First-principles data

orthorhombic FeCoNi₃ (Imm2) / EAM (force field) (remark: without LO-TO splitting) / highest phonon wavenumber at q = 0 (without LO–TO splitting) 298 cm^-1
tetragonal Mn₂Fe₃Pd₂Ni₃ (P4/mmm) / DFT-PBEsol / ρ 9.119 g/cc / avg. NN distance rNN 2.514 Å / cell parameter a 2.630 Å / lattice parameter c 17.54 Å / average distance from the Pd site to its 12 nearest neighbors 2.654 Å
triclinic C₄H₈N₂O₂Se (P1̄) / rVV10 (remark: doubtful) / electron effective mass 3.47 m0
monoclinic GeBiSbTe₄ (Cm), under biaxial strain of -1.2% in the (100) plane / rev-vdW-DF2 / V/N 32.0 Å^3/atom